1. PbZnSe2, two-dimensional structure, bilayer, parallel stacking, Se over Se: r2SCAN+rVV10 electronic DOS in a window of about ±0.2 eV centered on the Fermi energy 0.358 states/eV per atom, adhesion energy between the two layers 0.482 J m-2
2. Ir2In3 (P-3m1): OFR2 electronic DOS in a window of about ±0.4 eV centered on the Fermi energy 0.544 states/eV per atom
3. Ta4VW (Pmmm, orthorhombic), 1/1 SL: AM05 (remark: doubtful: it includes the strain energy of another functional's geometry) enthalpy of formation 0.00 eV/atom
4. Fe4Co2SiGe (P-4m2, tetragonal), 1/1 SL: PET-OMat-S (machine-learned potential) Voigt–Reuss–Hill shear modulus 91.97 GPa, VRH Young's modulus 241.6 GPa, ν_VRH 0.313, polycrystalline longitudinal elastic wave velocity v_l 6.476 km/s, polycrystalline transverse sound velocity 3.376 km/s, elastic Debye temperature θ_D 500.1 K
5. Nb2IrPtSi2 (Pmc21, orthorhombic), 1/1 SL: r2SCAN+rVV10+SOC electronic DOS in a window of about ±0.4 eV centered on the Fermi energy 0.444 states/eV per atom
6. La2FeRuGe2 (P-4m2), 1 + 1 superlattice: DFT-r2SCAN bulk elastic modulus 70 GPa
7. Ca2CuZn4Ge3 (P-4m2): MVS electronic DOS in a window of about ±0.4 eV centered on the Fermi energy 0.242 states/eV per atom
8. NiGe (nickel germanide) (P6/mmm, hexagonal): DFT-PBEsol ρ_calc 7.901 g cm⁻³, avg. NN distance r_NN 2.428 Å, a-axis lattice constant 4.949 Å, lattice parameter c 3.905 Å, average distance from Ni to its 10 nearest neighbors 2.452 Å